With RPBE ΔSCF on r2SCAN+rVV10 geometries, we obtain for a surface Ru atom (bonded to O and 9 Ru, and to Cl of the adsorbate; 1.1 Å below the adsorbate-free surface's top heavy atom; one of 2 alike) beside reacted WOCl4 (split into Cl3OW (on O and Ru) and Cl (on Ru)) on Ru(0001)-(2×2) with 0.25 ML of O in hcp sites (adsorbate coverage of 0.99 per nm²) (remark: its lab check passed, but had no case like this; other products may be lower) a Ru 3d5/2 BE (vs. E_F, one-point calibration to experiment) of 280.09 eV and a Ru 3d5/2 core-level shift with respect to the substrate line of 0.09 eV.